Simulation summary

- As₄Ga₃In₃Sb₂ (No. 8): PBE0 (remark: doubtful: it includes the strain energy of another functional's geometry) energy of mixing from InGaSb2 and InGaAs2 in the R3m structure 14.58 meV/atom
- In3Ga3SbAs5 (Cm): PBE0 (remark: doubtful: it includes the strain energy of another functional's geometry) energy of mixing from InGaSb2 and InGaAs2 in the R3m structure -5.703 meV/atom
- ordered In₀.₅Ga₀.₅Sb₀.₅As₀.₅ (No. 6): TPSS (remark: doubtful: it includes the strain energy of another functional's geometry) energy of mixing from InGaSb2 and InGaAs2 in the R3m structure 25.22 meV/atom